r2SCAN+rVV10 run on wz-AlN:Sr,Sn with 25% Sr and 25% Sn as percentages of all cation sites, zero stress, single Al₂₄Sr₁₂Sn₁₂N₄₈ SQS, monodomain state (remark: this method missed its lab check; the gap is narrow, which makes responses unsure) finished: 33 component of the piezoelectric strain tensor d = 9.2 pm/V, 31 component of the piezoelectric strain tensor d = -3.5 pm/V, 15 component of the piezoelectric strain tensor d = -4.2 pm/V, piezoelectric strain coefficient d33,f of a laterally clamped film, along c = 6.45 pm/V
ωB97M-V/C-PCM//B3LYP-D4 run on aqueous cleavage of the Si-N bond of Si(SiH3)3-NHSiH3 (a cluster model of silicon-rich nitride) by water, 3 additional explicit water molecules, pure water, associative mechanism (remark: this method missed its lab check; ωB97M-V's Si-N barriers are far below those from measured etch rates) finished: largest free energy barrier at 25 °C measured from the reactants or any preceding minimum = 112.0 kJ/mol, log10 of the per-bond transition state theory rate in s⁻¹ at 25 °C in pure H2O = -6.8
RPBE run on single F atom adsorbed on Mg(0001) (remark: not checked against measurements) finished: Ead, free-atom reference (negative for exothermic adsorption) = -5.571 eV
LAK on r2SCAN geometries run on amorphous GaZnO_x (Ga/Zn = 1/5), Zn atom (bonded to 4 O; 3.70 Å from the defect) at an O vacancy with one H 2.3 Å away (charge -1; as H on metal; the missing O was bonded to 1 Ga and 3 Zn; the metals nearest to the vacant site are Zn at 1.3 Å, Ga at 1.5 Å, Zn at 2.0 Å, Zn at 2.4 Å and Zn at 3.5 Å) (remark: such values missed their lab check; a learned potential made the glass; metals trap two of the electrons, and in HSE06 such forms are almost never as stable as charge +1) finished: nuclear quadrupole coupling constant C_Q of ⁶⁷Zn = 22.5 MHz